Calculated properties

CH3CF2(g) dissociating to CF2(g) and CH3(g), parent molecule: 1,1-difluoroethyl radical
functional: ωB97M-V//ωB97X-D3(BJ)
remark: not checked against measurements
energy required to break the bond at T = 0 K: 2.49 eV

the gas-phase dissociation EtCOMe → CH3CO + C2H5, parent molecule: 2-butanone
functional: B2GP-PLYP-D3(BJ)//ωB97X-D3(BJ)
remark: not checked against measurements
energy required to break the bond at T = 0 K: 3.41 eV

gas-phase dissociation AlCl2(NHtBu) → AlCl(NHtBu) + Cl
functional: ωB97M-V//ωB97X-D3(BJ)
remark: not checked against measurements
energy required to break the bond at T = 0 K: 5.17 eV

Si2H3(g) dissociating to SiH2(g) and SiH(g), parent molecule: disilenyl radical
functional: r2SCAN-D4//ωB97X-D3(BJ)
remark: not checked against measurements
energy required to break the bond at T = 0 K: 2.79 eV